Simulation summary

compound, symmetry, case, method, remark, result
amorphous In-Zn oxide (In:Zn = 5:1), -, "In atom (bonded to 5 O; 3.83 Å from the defect) at an O vacancy holding one H (charge +1; as H on metal; the missing O was bonded to 4 In; nearest metals In at 2.0 Å, In at 2.3 Å, In at 2.5 Å, In at 2.9 Å and Zn at 3.4 Å)", r2SCAN meta-GGA, "not checked against measurements; a learned potential made the glass; without the cell's charged background, about 0.2 eV higher per unit of positive charge; with the core hole its sign may differ", "ΔEB(In 1s, initial state) with respect to the pristine-film In average 0.12 eV; In 1s binding energy shift in the initial-state approximation, relative to the same atom without the defect -0.04 eV"
gaseous Zr(NHMe)4, -, name: tetrakis(methylamido)zirconium, binary-encounter-Bethe (BEB) theory on G0W0 levels//ωB97X-D3(BJ), not checked against measurements, σ_max (total electron-impact ionization) 29.4 Å²; position of the maximum in the electron ionisation cross-section 72 eV
MgZnSe2, P-4m2, "Co on Zn's site, an ordered alloy", r2SCAN+rVV10, -, Bader charge of the Co atom in charge state +1 0.92 e; Bader charge of the Co atom in charge state 0 0.86 e; Bader charge of the Co atom in charge state -1 0.54 e
hydroxylated (-111) surface of monoclinic HfO2 with 2.3 terminal and 2.3 bridging OH groups per nm², -, "surface O atom (bonded to 3 Hf, and to Si of the adsorbate; 1.4 Å below the adsorbate-free surface's top heavy atom) beside intact adsorbed SiH3(NMe2), adsorbed at a surface density of 0.76 × 10¹⁴ per cm²", r2SCAN on r2SCAN+rVV10 geometries, -, "atoms-in-molecules (AIM) charge on O in the ground state -1.46 e; Bader charge on O in the core-hole state, including the charge of the hole -0.89 e"
reaction Al(MeCp)I* → Al(MeCp)* + I* on Al-terminated D023-ZrAl3(110), -, -, r2SCAN+rVV10//rev-vdW-DF2, the same calculation in rev-vdW-DF2 missed its lab check; no saddle was found on the path, "maximum energy along the proposed reaction path, relative to the adsorbed reactant 0.00 eV"
ordered Hf0.5Zr0.5O2, "Pc, #7", "Ta incorporated on the Hf sublattice paired with Si incorporated on the Hf sublattice, polar orthorhombic phase, Hf and Zr in alternate (001) planes, charge 0, spin 1/2, about C1 symmetry, nucleus: Zr with 7 O at 2.06 to 2.26 Å, 3.35 Å from the atom with the most spin", r2SCAN on HSE06 geometries, this charge is never the stable one, atomic spin population (Voronoi partitioning) 0.028 electrons
first TS in the In-P bond-breaking reaction of OH⁻(aq) with the InP model cluster In(OH)2(H2O)-PH2, -, "1 further explicit water, etchant at 1 mol/L, hydrolysis; at this point: In-P breaks", B3LYP-D4/C-PCM, -, length of the In–P bond to the leaving group 3.496 Å; imaginary frequency magnitude 96 cm^-1
a-SiO2 (4.1 F/nm²), -, "surface Si atom (bonded to F and 3 O, and to N of the adsorbate; 1.4 Å below the adsorbate-free surface's top heavy atom) beside intact adsorbed NH3, adsorbed at a surface density of 0.69 × 10¹⁴ per cm²", HSE06 ΔSCF on r2SCAN+rVV10 geometries, "its lab check passed, but had no case like this; one small patch, and a learned potential made the glass; the surface is metastable, as it has a lower form", "EB(Si 2p3/2) (adsorbate-free surface E_vac = 0, calibrated to one experimental line) 109.75 eV; ΔEB(Si 2p3/2) relative to the substrate line 0.18 eV"
P21/c HfO2 with 6.25% of the cations replaced by La and 3.12% by W, -, "zero stress, one Hf29La2WO64 special quasirandom structure (SQS)", GGA-PBEsol, not checked against measurements, direction-averaged optical permittivity 5.04
monoclinic ZrO2, P21/c, "Y on Zr's site next to Y on Zr's site, charge 0, atom: O with 1 O at 1.49 Å, 1 Zr at 2.21 Å and 1 Y at 2.23 Å, 2.2 Å from the defect", r2SCAN meta-GGA, -, QTAIM atomic charge of O in the ground state -0.74 e; Bader charge difference Δq of O (defective minus pristine crystal) 0.56 e
BaF2 bulk, Fm-3m, etch reaction BaF2(s) + 2 pyridine(g) → BaF2(py)2(g) (py = pyridine), RPBE//r2SCAN+rVV10, only r2SCAN+rVV10 has a lab check's verdict, overall energy of reaction per atom etched 2.08 eV
gas-phase abstraction Al(CH3CH(CH3)O)(CH3)2 + Br → Al(CH3CH(CH3)O)(CH2)(CH3) + HBr, -, -, transition-state theory with Eckart tunneling on PBE0-D3(BJ)//ωB97X-D3(BJ), the pair may be trapped as a complex, decadic logarithm of the reaction rate constant in cm³ per molecule per second at 100 °C in the high-pressure limit -15.9; decadic logarithm of the reaction rate constant in cm³ per molecule per second at 200 °C in the high-pressure limit -15.0; decadic logarithm of the reaction rate constant in cm³ per molecule per second at 300 °C in the high-pressure limit -14.4; decadic logarithm of the reaction rate constant in cm³ per molecule per second at 400 °C in the high-pressure limit -14.0
Si–Si bond rupture in aqueous medium with OH⁻ as the etching species (silicon represented by the cluster Si(SiH3)(OH)2–SiH3), -, "no added explicit water, 1 mol L⁻¹ etchant, associative reaction path", PBE0-D3(BJ)/SMD//B3LYP-D4, "this method missed its lab check; with so few waters the separated reactants lie too high, so the etchant seems too reactive", "reactant-complex free energy at 25 °C, referenced to the free reactants -60.5 kJ/mol; Gibbs energy of activation Δ‡G for TS1 measured from the isolated reactants (formation of the Si-O bond, 25 °C) -1.9 kJ/mol; Gibbs free energy at 25 °C of adduct intermediate Int1 referenced to the infinitely separated reactants -42.8 kJ/mol; G(TS2) − G(separated reactants) for the Si–Si bond-breaking step at 25 °C -42.1 kJ/mol; Gibbs free energy change at 25 °C from the separated reactants to the second intermediate, with the bond broken and a new group bonded to the central atom -73.1 kJ/mol; ΔG(separated reactants → H-transfer TS3) at 25 °C -70.2 kJ/mol"
zinc blende indium phosphide, "F-43m, #216", "Si incorporated on the In sublattice paired with Be incorporated on the In sublattice, lowest-energy configuration for each charge state", r2SCAN meta-GGA, -, "P_min (q = 0), lowest principal value of the elastic dipole tensor Pij (P > 0 for expansion) -17.9 eV; second-largest principal component of the elastic dipole tensor for charge state 0 (positive if the defect expands the lattice) -17.8 eV; maximum eigenvalue of the elastic dipole tensor Pij for q = 0 (positive = expansive) -17.2 eV"
pristine β-Ga2O3(010), -, "surface Ga atom (bonded to 3 O, and to O of the adsorbate; 0.2 Å below the adsorbate-free surface's top heavy atom) beside intact adsorbed hexafluoroacetylacetone (enol), adsorbed at a surface density of 0.73 × 10¹⁴ per cm²", HSE06 ΔSCF on r2SCAN+rVV10 geometries, "its lab check passed, but had no case like this; the surface is metastable, as it has a lower form; at best metastable, as a reacted form is lower; a bond of the surface opens", ΔEB(Ga 2p3/2) relative to the substrate line 0.06 eV
V_N–H complex near the Si3N4/polar GaN interface, -, depth 5.1 Å in a-Si3N4 from interface 1 with the Ga face (0001) of GaN, HSE06 hybrid DFT, one site in one model; the passivant doesn't stay bonded at the defect; its rebonding leaves an atom further out short of a bond; its depth differs with its charge; this method missed its lab check, "A_iso(29Si) of the atom with the highest spin population, q = +1 -477.0 MHz"